Computed values

| Formula | Space group | Case | measured | Theory | Remark | Result |
|---|---|---|---|---|---|---|
| trigonal Sc-Ni-Cu-Cd compound Sc₃Ni₅Cu₇Cd₃ | P3m1 | - | - | r2SCAN+rVV10 | - | volume 13.6 Å³ per atom |
| tetragonal K₂TlBi₂F₁₀ (potassium thallium bismuth fluoride) | P4/m | - | - | DFT (r2SCAN) | - | volume 16.4 Å³ per atom |
| trigonal InWO (indium tungsten oxide) | P3̄ | - | - | DFT (r2SCAN) | - | volume 17.6 Å³ per atom |
| BaSr3Ag4Bi4 | P2/m | - | - | r2SCAN+rVV10 | - | formation energy -0.73 eV per atom |
| tetragonal AlZn₂CuNi₃Ta | P4/nmm | - | - | DFT (r2SCAN) | - | bulk modulus 172 GPa |
| monoclinic GaTi₃N₄ (gallium titanium nitride) | Pm | - | - | DFT (r2SCAN) | - | volume 10.6 Å³ per atom |
| monoclinic ordered Rb₀.₅Li₀.₅NO₃ | Pc | - | - | DFT (r2SCAN) | - | theoretical band gap 3.84 eV |
| monoclinic Bi₂Nb₄O₁₃ (bismuth niobium oxide) | C2 | - | - | r2SCAN+rVV10 | - | volume 13.7 Å³ per atom |
| YFe5 | F-43m | - | - | DFT (r2SCAN) | - | density 7.06 g/cm³; energy above competing phases 107 meV/atom; cohesive energy 4.48 eV/atom; states at Fermi level 1.13 per eV per atom |
| As2Se3 | C2/m | (201) surface | - | r2SCAN+rVV10 | - | surface energy 0.22 J/m² |
| SrNbSe3 | Pnma | - | - | constrained RPA (on r2SCAN's bands without spin) | - | Hund's coupling J in the frontier d bands by constrained RPA 0.20 eV; ratio of the cost of moving an electron between two ions to its orbitals' spread by hopping 0.46; ratio U/W of the frontier d bands by constrained RPA 0.63; repulsion U in the frontier d bands by constrained RPA 1.3 eV |
| monoclinic PbBeC₂O₆ | C2 | - | - | hybrid DFT (HSE06) | - | volume 13.0 Å³ per atom |
| TiO2 | C2 | - | TiO2 (phase not stated): bulk modulus = 215 GPa | DFT (r2SCAN) | - | bulk modulus 35 GPa |
| CaLaHfB3N6 | P-1 | - | - | r2SCAN+rVV10 | - | magnetic moment 0.00 μB per atom |
| tetragonal Al₈Pd₂NiCoFe₄ | P4/mmm | - | - | r2SCAN+rVV10 | - | largest atomic moment 2.35 μB; magnetisation 0.13 T; size of the spin polarisation at Fermi level 7 % |
| triclinic Co₂MgSi₄O₁₀F₂ | P1̄ | - | - | r2SCAN+U+rVV10 | the magnetic order is undecided | magnetic moment 0.32 μB per atom |
| monoclinic MnAl₃N₄ (manganese aluminum nitride) | Cm | - | - | DFT (r2SCAN) | - | volume 10.8 Å³ per atom |
| monoclinic AlFeMn₄Li₂O₈ | Cc | - | - | r2SCAN+U | - | magnetic moment 0.00 μB per atom |
| tetragonal CaMo₂O₄ (calcium molybdenum oxide) | I4̄m2 | - | - | hybrid DFT (HSE06) | - | magnetic moment 0.00 μB per atom |
| monoclinic AsTeF | P2₁ | - | - | r2SCAN+rVV10 | - | theoretical band gap 0.61 eV |
| MnFeAs | P-62m | double counting: fixed, bands: r2scan, kelvin: 600 | - | r2SCAN+DMFT at 600 K with a fixed double counting | - | magnetic ions' share of the states at the poorer edge of the gap by DMFT, taken as 0 if there is no gap or a wide band sets it 0.00 %; mean lasting moment of the Mn atoms by DMFT 3.40 μB |
| monoclinic Zr₄Sb₂O₁₃ | C2/c | - | - | DFT (r2SCAN) | - | magnetic moment 0.00 μB per atom |
| monoclinic Ga₉B₄ (gallium boride) | C2/m | no spin | - | DFT (r2SCAN) | - | formation energy 0.09 eV per atom |
| monoclinic NiPd₂O₃ (nickel palladium oxide) | Cm | - | - | r2SCAN+U | - | volume 11.4 Å³ per atom |
| RbScO2 | I-42d | - | - | r2SCAN+rVV10 | - | formation energy -2.95 eV per atom |
| monoclinic SrCaMoO₅ (strontium calcium molybdenum oxide) | C2 | - | - | DFT (r2SCAN) | - | formation energy -2.81 eV per atom |
| tetragonal BaFeRuGe₂ (barium iron ruthenium germanide) | I4̄m2 | - | - | DFT (r2SCAN) | - | volume 21.1 Å³ per atom |
| monoclinic CsBaFe₃O₆ (cesium barium iron oxide) | P2₁ | - | - | r2SCAN+U | - | largest atomic moment 3.69 μB; magnetisation 0.00 T; lead of parallel spins over the best other order -308.5 meV per magnetic atom |
| rhombohedral Cu₅AlO₄ (copper aluminum oxide) | R3m | - | - | DFT (r2SCAN) | - | volume 11.3 Å³ per atom |
| BaMn2O6 | P4/mmm | - | - | DFT (r2SCAN) | - | magnetic moment 0.00 μB per atom |
| MnIr3Ga2 | P-3m1 | (11-20) surface | - | DFT (r2SCAN) | - | surface energy 1.89 J/m² |
| rhombohedral K₃Cu₃P₂ (potassium copper phosphide) | R3̄m | (0001) facet | - | r2SCAN+rVV10 | - | surface energy 0.40 J/m² |